First-principles data

Al4InAu3La2 (P-4m2, no. 115) by r²SCAN => average partial charge on lanthanum by Bader partitioning 1.54 e, average partial charge on gold by Bader partitioning -2.62 e, average partial charge on indium by Bader partitioning -0.74 e, average partial charge on aluminum by Bader partitioning 1.38 e
U3CdNa4N8 (R-3m, no. 166) by r²SCAN => average partial charge on sodium by Bader partitioning 0.85 e, average partial charge on cadmium by Bader partitioning 1.06 e, average partial charge on uranium by Bader partitioning 2.48 e, average partial charge on nitrogen by Bader partitioning -1.48 e